First-principles data

With r2SCAN+rVV10 with HSE06 band edges, we obtain for La on Y's site in Y2Se3 [Fddd] (site 16g at 0.12 0.12 0.38, in the growth that favours it most) a defect formation energy with EF halfway between the VBM and CBM of 0.58 eV.